First-principles data

We ran DFT-r2SCAN on ZrNF (P21/c) and found that its B_0 is 161 GPa. When Cs2ZrB6O12 (R-3, No. 148) is calculated with r2SCAN+rVV10, the cell volume per atom is 13.3 Å3/atom. When RbBiF4 (P21/m) is calculated with PET-MAD, harmonic (on a structure that the potential relaxed and DFT didn't), the frequency of the softest zone-centre optic mode with a machine-learning interatomic potential (negative when imaginary) is -45 cm-1, the highest Γ-point phonon frequency without LO-TO splitting (machine-learning potential) is 415 cm-1, the lowest cell-doubling zone-boundary phonon frequency (MLIP, imaginary modes shown as negative) is -42 cm-1, the largest imaginary phonon frequency from a machine-learning potential (given as negative, 0 if none) is -45 cm-1 and the MLIP maximum phonon frequency is 446 cm-1. We ran DFT-r2SCAN on Zr2Ga3 (Immm, No. 71) (treated as non-magnetic) and found that its theoretical energy gap is 0.00 eV.